DFT-r2SCAN run on Nb₃Rh₇ [C2/m, no. 12] finished: net magnetic moment μ = 0.0 μB per atom